Relaxed structures from a DFT study of interstitial Ag in BiSbTe3 (P2/m)

They can include metastable forms and reference structures, such as a clean host or a free molecule. Learned potentials proposed many of the starting structures, and made any amorphous part.

A periodic cell (AgBi10Sb10Te30, charge +1), relaxed in DD-RSH-CAM:
51
Lattice="-7.5259 8.6777 0.0044 5.0161 4.3389 10.3884 2.5098 8.6777 -10.3928" pbc="T T T"
Sb 1.252 10.831 -8.454
Bi -2.453 13.025 -8.355
Te 0.104 8.664 -6.73
Te 0.138 12.987 -6.739
Te -3.829 15.174 -6.709
Ag -2.478 17.349 -5.209
Te -1.173 6.497 -3.779
Te -1.192 10.852 -3.763
Te -5.093 13.021 -3.697
Te 2.419 13.051 -3.679
Te -1.164 15.17 -3.685
Te 2.428 8.695 -3.636
Bi -2.452 8.657 -2.069
Bi 5.005 13.008 -2.065
Sb 1.253 6.465 -1.989
Sb -6.266 10.814 -2.04
Sb 1.23 10.875 -1.984
Bi -2.511 12.991 -2.042
Sb 1.301 15.205 -1.965
Bi -2.471 17.357 -1.887
Te 0.029 4.324 -0.02
Te -3.713 6.48 -0.027
Te 0.022 8.677 -0.015
Te -3.733 10.852 -0.028
Te 3.759 10.869 -0.005
Te 0.014 13.026 -0.01
Te -3.743 15.183 0
Te 3.785 15.186 -0.016
Te 0.049 17.358 0.008
Bi -5.01 8.672 1.863
Sb 6.245 10.874 1.94
Bi 2.556 4.365 2.015
Sb -1.188 6.479 1.95
Bi 2.498 8.694 2.041
Sb -1.208 10.887 1.959
Sb -1.217 15.218 2.013
Bi 2.49 13.049 2.064
Te -2.378 8.656 3.606
Te 1.206 2.18 3.665
Te 1.236 6.503 3.733
Te 5.121 8.682 3.665
Te 1.219 10.855 3.749
Te -2.381 13.008 3.669
Te 1.232 15.213 3.762
Te 3.825 6.487 6.602
Te -0.054 8.688 6.704
Te -3.655 10.855 6.692
Te -0.058 13.011 6.694
Bi 2.572 8.644 8.298
Sb -1.186 10.818 8.416
Te -2.516 13.012 10.355

A periodic cell (AgBi10Sb10Te30, charge -1), relaxed in DD-RSH-CAM:
51
Lattice="-7.5259 8.6777 0.0044 5.0161 4.3389 10.3884 2.5098 8.6777 -10.3928" pbc="T T T"
Sb 1.276 10.879 -8.333
Bi -2.503 13.018 -8.293
Te 0.119 8.674 -6.634
Te 3.721 10.854 -6.58
Te 0.094 12.991 -6.631
Te -3.74 15.263 -6.617
Te -4.864 13.553 -3.799
Te -1.145 6.478 -3.656
Te -1.231 10.829 -3.678
Te -1.13 15.205 -3.682
Te -1.233 19.528 -3.67
Te 2.391 8.743 -3.564
Te 2.379 12.981 -3.573
Bi -2.492 8.626 -1.987
Bi -2.504 13.054 -1.968
Bi -2.484 17.342 -1.96
Sb 1.28 6.55 -1.89
Sb 1.208 10.858 -1.874
Bi 4.998 12.985 -1.936
Sb 1.225 15.159 -1.883
Ag -6.247 10.864 -0.964
Te -0.071 4.418 0.128
Te -3.81 6.485 0.05
Te -0.03 8.684 0.109
Te 3.752 10.817 0.087
Te -3.609 10.86 0.082
Te 7.464 12.931 0.124
Te 0 13.025 0.109
Te -3.741 15.169 0.065
Te 3.781 15.188 0.084
Te -0.022 17.307 0.093
Bi 2.502 4.346 2.08
Sb -1.249 6.538 2.066
Bi -4.982 8.731 2.076
Bi 2.526 8.67 2.1
Sb -1.236 10.849 2.094
Sb 6.297 10.901 2.098
Bi 2.499 13.009 2.098
Sb -1.248 15.21 2.106
Te 1.118 6.479 3.781
Te 5.104 8.602 3.81
Te -2.443 8.711 3.789
Te 1.314 10.802 3.82
Te -2.454 12.979 3.757
Te 1.2 15.173 3.84
Te 3.378 6.462 6.53
Te 0.055 12.554 6.553
Sb -1.233 15.204 6.716
Te -0.123 8.664 6.815
Bi 2.495 8.652 8.447
Sb -1.266 10.799 8.487

A periodic cell (AgBi10Sb10Te30, net moment 1 μB), relaxed in DD-RSH-CAM:
51
Lattice="-7.5259 8.6777 0.0044 5.0161 4.3389 10.3884 2.5098 8.6777 -10.3928" pbc="T T T"
Sb 1.252 10.832 -8.481
Bi -2.457 13.023 -8.358
Te 0.101 8.667 -6.744
Te 0.137 12.986 -6.748
Te -3.834 15.172 -6.724
Ag -2.478 17.349 -5.21
Te -1.175 6.496 -3.779
Te -1.191 10.856 -3.768
Te -5.094 13.022 -3.684
Te 2.416 13.049 -3.674
Te -1.164 15.17 -3.683
Te 2.422 8.695 -3.615
Bi -2.448 8.664 -2.064
Bi 5.01 13.01 -2.059
Sb 1.25 6.462 -1.977
Sb -6.268 10.815 -2.017
Sb 1.229 10.881 -1.968
Bi -2.505 12.989 -2.034
Sb 1.306 15.203 -1.935
Bi -2.468 17.356 -1.888
Te 0.034 4.322 -0.019
Te -3.704 6.486 -0.024
Te 0.023 8.676 -0.016
Te -3.737 10.846 -0.027
Te 3.748 10.866 -0.004
Te 0.013 13.03 -0.01
Te -3.743 15.184 0.002
Te 3.786 15.188 -0.014
Te 0.052 17.363 0.008
Sb -1.185 6.473 1.936
Bi -5.014 8.675 1.864
Sb -1.204 10.892 1.945
Sb 6.242 10.869 1.925
Bi 2.55 4.364 2.008
Bi 2.493 8.688 2.035
Sb -1.214 15.216 1.99
Bi 2.488 13.047 2.054
Te -2.375 8.659 3.583
Te 1.211 2.182 3.658
Te 1.236 6.498 3.737
Te 5.12 8.671 3.651
Te 1.219 10.856 3.75
Te -2.385 13.007 3.659
Te 1.232 15.214 3.758
Te 3.828 6.481 6.602
Te -0.057 8.687 6.717
Te -3.648 10.858 6.699
Te -0.06 13.02 6.707
Bi 2.573 8.647 8.307
Sb -1.183 10.826 8.434
Te -2.516 13.009 10.359

A periodic cell (AgBi10Sb10Te30, net moment 1 μB), relaxed in DD-RSH-CAM:
51
Lattice="-7.5259 8.6777 0.0044 5.0161 4.3389 10.3884 2.5098 8.6777 -10.3928" pbc="T T T"
Te 2.483 8.62 -10.289
Sb 1.284 10.868 -8.336
Bi -2.499 13.02 -8.291
Te 0.127 8.67 -6.636
Te 3.719 10.859 -6.555
Te 0.098 12.985 -6.63
Te -3.762 15.229 -6.599
Te -4.864 13.55 -3.76
Te -1.232 10.831 -3.679
Te -1.145 15.192 -3.677
Te -1.228 19.518 -3.664
Te -1.152 6.491 -3.644
Te 2.39 8.721 -3.563
Te 2.39 12.991 -3.579
Bi -2.486 8.646 -1.967
Bi -2.492 17.331 -1.962
Sb 1.249 6.56 -1.852
Sb 1.215 10.855 -1.89
Bi -2.47 13.033 -1.944
Bi 5.002 12.964 -1.909
Sb 1.241 15.158 -1.894
Ag -6.227 10.869 -1.121
Te -0.039 4.388 0.106
Te -3.815 6.488 0.066
Te 3.774 6.496 0.079
Te -0.023 8.673 0.101
Te -3.644 10.848 0.1
Te 3.746 10.82 0.091
Te 0.002 13.021 0.118
Te 3.785 15.18 0.085
Te -0.022 17.311 0.093
Bi 2.487 4.347 2.085
Sb -1.267 6.536 2.08
Bi -4.988 8.74 2.12
Bi 2.502 8.655 2.108
Sb -1.21 10.863 2.109
Sb 6.297 10.887 2.076
Bi 2.524 13.013 2.107
Sb -1.241 15.199 2.092
Te 1.117 6.478 3.796
Te 5.095 8.635 3.774
Te -2.432 8.694 3.799
Te 1.299 10.821 3.848
Te -2.443 12.975 3.764
Te 1.211 15.171 3.839
Sb -1.247 15.235 6.472
Te 3.374 6.474 6.564
Te 0.038 12.588 6.594
Te -0.118 8.666 6.815
Bi 2.488 8.686 8.474
Sb -1.294 10.785 8.514
